DFT results

formula	symmetry	functional	result
Y5IrIn2	Pnma	r²SCAN	mean Bader charge on yttrium atoms 1.46 e; mean Bader charge on iridium atoms -3.01 e; mean Bader charge on indium atoms -2.13 e
Ti3Rh2Pt2	C2/m	r²SCAN	volume per atom 15.1 Å3/atom